When Ir(hfac)(CO)2* → Ir(CF3C(O)CC(CF3)O)(CO)2* + H* on Ir(111) with 15.5 Zn atoms nm⁻² preadsorbed (1.61 nm² cell, hfac: hexafluoroacetylacetonate) is calculated with harmonic transition-state theory on r2SCAN+rVV10//rev-vdW-DF2 (remark: the same calculation in rev-vdW-DF2 missed its lab check on clean surfaces' barriers; may be too fast, as any rise to the separated fragments isn't counted), the log10 of the rate constant of the forward reaction in s⁻¹ at 200 °C is -8.1, the log10 of the rate constant of the forward reaction in s⁻¹ at 300 °C is -4.2, the log10 of the rate constant of the forward reaction in s⁻¹ at 400 °C is -1.4 and the base-10 logarithm of the reactive sticking coefficient at 300 °C is -7.8.
We ran harmonic transition-state theory on optB88-vdW//rev-vdW-DF2 on the reaction Rh(EtCp)(cod)* → Rh(cod)* + (EtCp)* on Rh(111) precovered with 7.6 O per nm² (1.57 nm² cell, cod: 1,5-cyclooctadiene) (remark: the same calculation in rev-vdW-DF2 missed its lab check on clean surfaces' barriers; includes a transfer of charge that depends on the cell, and is probably overstated; the layer has a lower arrangement that the search missed; the layer rearranges into a higher form than its reference, and a lower one may exist; the search may have missed a lower arrangement of the layer; the saddle is mainly another motion than the bond's breaking; may be too fast, as any rise to the separated fragments isn't counted) and found that its log10 of the rate constant of the forward reaction in s⁻¹ at 200 °C is -2.7, its log10 of the rate constant of the forward reaction in s⁻¹ at 300 °C is -0.2 and its log10 of the rate constant of the forward reaction in s⁻¹ at 400 °C is 1.6.